Calculated properties

VSe2I2 (C2/m) by r2SCAN+rVV10 → density 5.23 g/cm³, energy above competing phases 43 meV/atom, cohesive energy 3.15 eV/atom
YCo3Ni2 (Cmmm) by r²SCAN → density 7.77 g/cm³, energy above competing phases 56 meV/atom, cohesive energy 4.74 eV/atom, states at Fermi level 0.78 per eV per atom
MgIn2Se4 (C2/m) by r2SCAN+rVV10 → density 4.94 g/cm³, energy above competing phases -12 meV/atom, cohesive energy 3.47 eV/atom
Cs2Cu2ZrTe4 (P42/mcm) by GGA-PBE → density 5.26 g/cm³, cohesive energy 3.47 eV/atom
PbS (Pnma) by r2SCAN+rVV10 → density 7.61 g/cm³, energy above competing phases 13 meV/atom, cohesive energy 3.75 eV/atom; vs measured: PbS (Fm-3m): cohesive energy = 137 kcal/mol; PbS (galena, Fm-3m): density = 7.6 g/cm³
Li2BaEuSb2 (P-3m1) by r2SCAN+rVV10 → density 5.29 g/cm³, energy above competing phases 5 meV/atom, cohesive energy 3.37 eV/atom, states at Fermi level 0.10 per eV per atom
La2CoH2 (I4/mmm) by GGA-PBE → density 6.36 g/cm³, energy above competing phases 144 meV/atom, cohesive energy 3.88 eV/atom, states at Fermi level 0.47 per eV per atom
KLaTe2 (R-3m) by r²SCAN → density 4.58 g/cm³, energy above competing phases -128 meV/atom, cohesive energy 4.10 eV/atom
NiAs-type IrSb by r²SCAN → density 13.34 g/cm³, energy above competing phases 96 meV/atom, cohesive energy 5.06 eV/atom, states at Fermi level 0.45 per eV per atom
Ba3MoTc2O9 (C2/m) by r2SCAN+U → density 7.07 g/cm³, energy above competing phases 8 meV/atom
Heusler Ru2NbGa (Fm-3m) by r²SCAN → density 10.38 g/cm³, cohesive energy 6.05 eV/atom, states at Fermi level 0.04 per eV per atom
NaIn3Se4 (I422) by r²SCAN → density 5.25 g/cm³, energy above competing phases 80 meV/atom, cohesive energy 3.06 eV/atom
KAlP2S6 (P312) by r²SCAN → density 2.14 g/cm³, energy above competing phases -10 meV/atom, cohesive energy 3.69 eV/atom
Sc2(SO3)3 (P63/m) by r²SCAN → density 2.56 g/cm³, energy above competing phases 107 meV/atom, cohesive energy 5.21 eV/atom
HgF (I4/mmm) by r²SCAN → density 9.87 g/cm³, cohesive energy 2.03 eV/atom; vs measured: density = 8.73 g/cm³ (288 K)
SrCdHf2O6 (R3) by r²SCAN → density 8.19 g/cm³, energy above competing phases 35 meV/atom, cohesive energy 6.45 eV/atom
Bi2O2(SeO3) (Cc) by r²SCAN → density 8.19 g/cm³, cohesive energy 3.80 eV/atom
KMgSb (P4/nmm) by r2SCAN+rVV10 → density 3.27 g/cm³, cohesive energy 2.59 eV/atom
KMnIn2Cl5 (P4/mmm) by r2SCAN+rVV10 → density 3.22 g/cm³, energy above competing phases 71 meV/atom, cohesive energy 3.27 eV/atom
NaLuSi2O6 (C2/c) by GGA-PBE → density 4.60 g/cm³, energy above competing phases 1 meV/atom, cohesive energy 6.20 eV/atom
La6O5I6 (Pmm2) by r2SCAN+rVV10 → density 5.93 g/cm³, energy above competing phases 11 meV/atom, cohesive energy 5.72 eV/atom
NaNi12B6 (R-3m) by r²SCAN → density 7.02 g/cm³, energy above competing phases 15 meV/atom, cohesive energy 5.21 eV/atom, states at Fermi level 0.47 per eV per atom
ZnFe(CO3)2 (R-3) by r2SCAN+U → density 4.19 g/cm³, energy above competing phases 0 meV/atom
cubic antiperovskite MgNi3C by r²SCAN → density 6.51 g/cm³, cohesive energy 4.77 eV/atom, states at Fermi level 0.96 per eV per atom
Y3Sc2Sn3 (P63/mcm) by r²SCAN → density 5.63 g/cm³, energy above competing phases -9 meV/atom, cohesive energy 4.61 eV/atom, states at Fermi level 0.49 per eV per atom
CoSbO4 (F222) by r2SCAN+U → density 5.61 g/cm³
Sr2CrMoO6 (I4/m) by r2SCAN+U → density 5.77 g/cm³, energy above competing phases -8 meV/atom
CsPdInF6 (F-43m) by r²SCAN → density 4.92 g/cm³, energy above competing phases 72 meV/atom, cohesive energy 3.76 eV/atom
KNaPtTe2 (Pmmn) by r2SCAN+rVV10 → density 5.81 g/cm³, energy above competing phases 28 meV/atom, cohesive energy 3.48 eV/atom
HgV4O8 (I4/m) by r²SCAN → density 6.05 g/cm³, energy above competing phases 55 meV/atom, cohesive energy 5.60 eV/atom, states at Fermi level 0.25 per eV per atom
BaCu2CdF8 (I422) by r²SCAN → density 5.19 g/cm³, energy above competing phases 30 meV/atom, cohesive energy 4.07 eV/atom
KBa2Ga5Si (P-6m2) by r²SCAN → density 4.52 g/cm³, energy above competing phases 56 meV/atom, cohesive energy 3.05 eV/atom, states at Fermi level 0.70 per eV per atom